At the r2SCAN meta-GGA level, an O atom (bonded to 3 Ga; 3.72 Å from the defect) at an O vacancy holding one H (charge +1; as H on metal; the missing O was bonded to 1 In and 2 Ga; nearest metals Ga at 1.9 Å, In at 2.2 Å, Ga at 2.3 Å, Ga at 3.1 Å and Ga at 3.7 Å) in amorphous InGaO_x (In/Ga = 1/2) (remark: such values missed their lab check; a learned potential made the glass) shows a ¹⁷O quadrupolar coupling constant C_Q of 6.70 MHz and an asymmetry parameter of the nuclear quadrupole interaction of 0.26.

According to HSE06 hybrid DFT, C_O-Ga_Al in alpha-aluminum(III) oxide (R3̄c, no. 167) (charge-state-specific ground-state geometry) (remark: the supercell may bias an open shell's anisotropy; not checked against measurements) has a lowest eigenvalue of the elastic dipole tensor in charge state -1, with the Fermi level at the VBM (positive for lattice expansion) of 7.5 eV, an intermediate principal value of the elastic dipole tensor (positive = expansive) for charge state -1, Fermi level at the VBM of 19.0 eV and a largest elastic dipole eigenvalue at charge -1, Fermi energy at the valence-band maximum (positive if the lattice expands) of 21.0 eV.

At the rev-vdW-DF2 level, Cl* on Mo(100) (Cl coverage 1.3 atoms/nm², lowest-energy site) (remark: this method missed its lab check on pure metals) shows an adsorption energy of Cl referenced to gaseous HCl minus ½ H₂, negative if exothermic of -2.29 eV.

According to r2SCAN meta-GGA, a Ga atom (bonded to 4 O; 2.73 Å from the defect) at interstitial H (charge +1; as a hydroxyl; nearest metals Ga at 2.4 Å, In at 2.6 Å, Ga at 2.7 Å, Ga at 2.7 Å and In at 3.2 Å) in a-In–Ga–Zn–O with cation ratio In:Ga:Zn = 3:2:1 (remark: not checked against measurements; a learned potential made the glass; without the cell's charged background, about 0.2 eV higher per unit of positive charge; with the core hole its sign may differ) has an initial-state chemical shift of the Ga 1s binding energy from its mean in the defect-free film of 0.28 eV and an initial-state Ga 1s core-level shift (CLS) from the same atom's binding energy in the pristine structure of 0.16 eV.

According to HSE06 ΔSCF on r2SCAN+rVV10 geometries, a C atom (in CHO2; bonded to H and 2 O) of reacted HCOOH (split into CHO2 (on In) and H (on O)) on hydroxylated cubic bixbyite In₂O₃(111) (3.4 bridging OH/nm²) (0.56 nm⁻² coverage) (remark: not checked against measurements; other products may be lower; less sure, as electrons probably drifted into a level that the hole pulls down) has a C 1s XPS peak shift on the binding-energy scale (zero at C bonded to H and 2 O in gas-phase HCOOH) of -2.52 eV.

According to r2SCAN meta-GGA, (Be, Ge) co-doped layered hexagonal GaN with 4.17% Be and 4.17% Ge on the cation sites, layers held flat (zero stress, one Ga₄₄Be₂Ge₂N₄₈ special quasirandom structure (SQS)) (remark: not checked against measurements) has a total energy difference with respect to the wurtzite phase of 483.9 meV per formula unit.

According to harmonic transition-state theory on RPBE//rev-vdW-DF2, hydrogen loss from adsorbed Si₃H₈ (Si₃H₈* → SiH₃SiH₂SiH₂* + H*) on the Ni/Si-terminated NiSi(010) slab with bulk axes b < a < c (remark: an adsorbate has partly split; the barrier may be too low, as DFT didn't follow the whole path) has a base-10 logarithm of the per-site reverse rate constant in s⁻¹ at 300 °C and unit coverages of 5.3.

At the LDA on r2SCAN+rVV10 geometries level, a free-standing (100) film of 6 cation layers cut from polar orthorhombic (Pca21) Hf0.5Zr0.5O2 (polar axis c, Hf and Zr in alternate planes, 1×2 cell, bare, doped with 1 Zn for Hf and 1 O vacancy per 51 Å² cell, dopants in the second cation layer at the face with the lower vacuum level before doping) (remark: the same calculation in r2SCAN+rVV10 missed its lab check; the doped film is only metastable with the dopants in the middle; includes a rearrangement of a face with the dopants in the middle) shows a segregation energy from the film center, negative if favorable of -0.736 eV per Zn.

According to PBEsol on HSE06 geometries, an O vacancy with 2 Al in place of Hf and Zr beside it (charge -2; 1.0 Å into the orthorhombic Hf0.5Zr0.5O2 from the interface; nearest its centre are O at 1.9 Å, Si at 1.9 Å and Al at 2.0 Å) in a stack of o-phase Hf₀.₅Zr₀.₅O₂(100) on an amorphous SiO₂ layer (remark: atoms' shifts narrowly missed their lab check; one small model of the interface; the alloy is an ordered stand-in) has an initial-state Zr 3d BE with the defect minus that without it, for one atom 5.2 Å from the defect center of -0.68 eV.

According to G0W0@ωB97X-D3(BJ)//ωB97X-D3(BJ), gaseous Ge(OH)(OiPr) (name: hydroxo(isopropoxo)germanium) (remark: not checked against measurements) has a binding energy of the occupied level numbered 15 from the HOMO, degenerate sets counted once of 22.6 eV, a binding energy of the occupied level numbered 16 from the HOMO, degenerate sets counted once of 24.6 eV and a binding energy of the occupied level numbered 17 from the HOMO, degenerate sets counted once of 30.5 eV.

At the PBE0-D4//rev-vdW-DF2 level, solid Os(tfac)2(CO)2 (disordered molecular solid treated as ordered, P1̄ symmetry, primitive cell of 2 formula units, packing assumed from the corresponding ruthenium compound) (remark: the same calculation in rev-vdW-DF2 missed its lab check on differences between like compounds) shows a sublimation enthalpy ΔH_sub at 298 K of 94.6 kJ/mol.

According to RPBE on r2SCAN geometries, Sn_Pd in a-Pd₈₀Si₂₀ (mean across local environments, one per site) (remark: not checked against measurements; a learned potential made the glass; some hops differ from the host atom's; sites were chosen for an easy hop of the host's atom) has an attractive interaction energy with a neighbouring Pd vacancy (negative if repulsive) of 0.23 eV.